Calculated properties

SrMg9Ag2 (I41/amd), (210) surface | BEEF-vdW, on RPBE's structures | adsorption energy ΔE_ads of OH calculated with the BEEF-vdW functional: -2.00 eV | Cl adsorption energy (BEEF-vdW): -2.41 eV | ΔE_Cl* − ΔE_OH* (BEEF-vdW): -0.41 eV